Simulation summary

We ran HSE06 + Boltzmann transport with a constant relaxation time on Y$_{3}$WB$_{7}$ (Cmcm) (r2SCAN structure, axes a < c < b) (remark: the same calculation in r2SCAN missed its lab check on Hall coefficients for a constant mean free path) and found that its ordinary Hall coefficient R$_{0}$ at 295 K in a weak field parallel to a (negative for electron-like carriers) is -52.5 ×10⁻¹⁰ m³/C, its low-field Hall coefficient R$_{0}$ for H ∥ b at T = 295 K is -90.0 ×10⁻¹⁰ m³/C, its low-field ordinary Hall coefficient R$_{H}$ at 295 K for B ∥ c is -8.37 ×10⁻¹⁰ m³/C and its orientationally averaged weak-field ordinary Hall coefficient at 295 K is -50.3 ×10⁻¹⁰ m³/C.